formula	symmetry	case	functional	result
strontium disilicide (SrSi2)	P-3m1, trigonal	-	hybrid DFT (HSE06)	electronic DOS in a window of about ±0.4 eV centered on the Fermi energy 0.140 states/eV per atom
Hf3Y5N8	R-3m, rhombohedral	-	DFT (r2SCAN)	electronic DOS in a window of about ±0.4 eV centered on the Fermi energy 0.184 states/eV per atom
Sn2Ti3Zr3Si	P-62m, hexagonal	-	hybrid DFT (HSE06)	electronic DOS in a window of about ±0.4 eV centered on the Fermi energy 0.334 states/eV per atom
cadmium(II) oxide (CdO)	Fm-3m, cubic	substitutional N on the O site, substitution level 1/16	DFT-PBEsol	electronic DOS in a window of about ±0.4 eV centered on the Fermi energy 0.297 states/eV per atom
PdIrNb2Si2	Pmc21, orthorhombic	-	OFR2	electronic DOS in a window of about ±0.4 eV centered on the Fermi energy 0.496 states/eV per atom
GaBPSb	Cm, monoclinic	substitutional Si on the P site (next to 1 B), substitution level 1/6	DFT (r2SCAN)	electronic DOS in a window of about ±0.4 eV centered on the Fermi energy 0.110 states/eV per atom
Zr2IrPt3Si4	P-4m2	-	hybrid DFT (HSE06)	electronic DOS in a window of about ±0.4 eV centered on the Fermi energy 0.149 states/eV per atom
Rh12Ir3Fe	P4/mmm, tetragonal	substitutional Ag on the Rh site (site 1 of 5), 4.17% Ag-doped	DFT-PBEsol	electronic DOS in a window of about ±0.4 eV centered on the Fermi energy 1.227 states/eV per atom; spin polarisation of the electronic states near the Fermi level 1.22 %; total spin moment per cell 6.984 μ_B; maximum spin magnetic moment on a single atom 2.994 μ_B